crystal; symmetry; case; functional; remark; formation energy [eV]
Ta2Mo3; No. 166; Vac_Mo^0 center (next to 4 Mo and 4 Ta), Ta-rich case, periodic cell with 35 atoms; PET-MAD-S 1.6 (machine-learned potential); -; 3.35
SrNiSi; No. 129; Vac_Sr^0 center, 24-atom supercell, referenced to the pure elements; rMS-RPBEl; doubtful: it includes the strain energy of another functional's geometry; 2.41
ZrRuSi; No. 9; Ru_Si^0 center (next to 6 Ru and 3 Zr), 36-atom supercell, referenced to the pure elements; GGA-PBEsol; -; 2.34
Ti2VCN2; No. 139; Va_V^0 center, 30-atom supercell, referenced to the pure elements; PET-MAD-S 1.6 (machine-learned potential); -; 3.41
ordered Si0.5Ge0.3125Sn0.1875; No. 1; Vac_Si^0 center (site 6 of 8), 32-atom supercell, referenced to the pure elements; SevenNet-0 (machine-learned potential); -; 0.51
Mg2AgO6I; No. 146; Mg_i^0 center, 40-atom supercell, referenced to the pure elements; GGA-PBEsol; -; -2.96
La2Ni3Zn5; P-4m2; neutral Ni interstitial, 30-atom cell, from the pure elements; AM05; doubtful: it includes the strain energy of another functional's geometry; 0.03
CaLa2O4; No. 227; Vac_O^0 center, 28-atom supercell, referenced to the pure elements; HSE; doubtful: it includes the strain energy of another functional's geometry; 6.53